Calculated properties

[PBEsol ΔSCF on HSE06 geometries] coherently strained Si₀.₅Ge₀.₅ on (001) silicon, Si atom (bonded to 3 Si at 2.35 to 2.42 Å; 2.1 Å from the defect's centre; 2.0 Å into the Si from the interface) at a Si vacancy (charge -2; 3.4 Å into the Si from the interface) in a stack (remark: atoms' shifts narrowly missed their lab check; one small model of the interface; the frozen core made Si's shifts 12% too large in test molecules; includes this model's interface dipole): core-level Si 2p binding-energy shift (relative to the mean line inside the Si0.5Ge0.5 without the defect) = -0.78 eV, initial-state part of the Si 2p shift (relative to the mean line inside the Si0.5Ge0.5 without the defect) = -0.66 eV, final-state (screening) part of the Si 2p shift (relative to the mean line inside the Si0.5Ge0.5 without the defect) = -0.12 eV